Calculated properties

crystal; space group; functional; elastic constant (C24) [GPa]; elastic constant (C25) [GPa]; elastic constant (C26) [GPa]; elastic constant (C34) [GPa]; elastic constant (C35) [GPa]; elastic constant (C36) [GPa]
FeH10C8O12; P-1, No. 2; r2SCAN+U+rVV10; 18.0; -6.7; -28.3; 19.4; 8.0; -1.0